First-principles data

* FeTi2S3Se (Cm): DFT-PBE density of states within about 0.2 eV of the Fermi level 0.556 states/eV per atom
* TaMoS₃Se (No. 156): DFT (LDA) (remark: doubtful: it includes the strain energy of another functional's geometry) formation energy -1.06 eV per atom